Computed values

Formula & Case & Method & Remark & Hole effective mass from the plasma frequency [m₀] & Unscreened free-carrier plasma energy [eV] \\
\hline
AlP (F-43m) with C on 3.12% of the P sites (7.6×10²⁰ cm⁻³) & periodic array of neutral dopants, at the undoped r2SCAN lattice, no spin-orbit coupling & HSE06 on r2SCAN geometries & this method missed its lab check & 0.621 & 1.30 \\
Ge (Fd-3m) with Cd on 1.56% of the Ge sites (6.8×10²⁰ cm⁻³) & periodic array of neutral dopants, at the undoped r2SCAN lattice, no spin-orbit coupling, conduction band edge taken at L & TASK on r2SCAN geometries & the same calculation in HSE06 missed its lab check; the band is ill-defined at some k-points; the mass is rough, as the band is strongly mixed & 0.322 & 2.42 \\